compound & case & functional & remark & top of the occupied states of the slab on the absolute (vacuum) energy scale [eV] & conduction-band edge of the slab with respect to the vacuum level [eV] \\
\hline
a-HfO2 (6.7 OH/nm²) & full inhibitor layer of octylphosphonic acid (bound by OctPO3H2 + OH* → PC8H17O3* + H* + H2O), 1.19 nm² slab cell, inhibitor loading 5.0 molecules/nm² & r²SCAN+rVV10 & one patch of a glass that a learned potential made; sensitive to the site; the first product reacted further & -6.27 & -1.76 \\